Computed values

Crystal  Symmetry  System  Functional  Frequency below which heat is carried (50%) [cm-1]  Frequency below which heat is carried (90%) [cm-1]
hexagonal zinc thioindate  P-3m1, trigonal  300 K  r²SCAN+rVV10  50  84
CuMgCr4Se8  F-43m  at 600 K  r²SCAN  38  90
SrAu2S4  I41/a, tetragonal  300 K  r²SCAN  34  67
Ba3BAsS7  Pnma, orthorhombic  300 K  r²SCAN+rVV10  33  122
SrGe7P12  R-3  at 300 K  r²SCAN  101  172
Ba2CuWO6  I4/mmm  at 300 K  r²SCAN  71  312
MnScInS4  Imma, orthorhombic  600 K  r²SCAN  37  117
BaCa2Si3O9  P-1  at 600 K  r²SCAN  52  261
tricalcium uranate (Ca3UO6)  R-3, rhombohedral  600 K  r²SCAN  55  211
Y2SiO5  P21/c  at 600 K  r²SCAN  74  390
BaSrSiS4  P21/m, monoclinic  300 K  r²SCAN+rVV10  43  189
ZnSnP2  P-4m2  at 600 K  r²SCAN  56  103
MgGa2I8  C2/m, monoclinic  300 K  r²SCAN+rVV10  21  61
RbAgTe  P63/mmc, hexagonal  300 K  r²SCAN+rVV10  34  68
V2Se9  C2/c  at 300 K  r²SCAN+rVV10  32  68
CdGeAsP  Cc, monoclinic  300 K  r²SCAN  33  85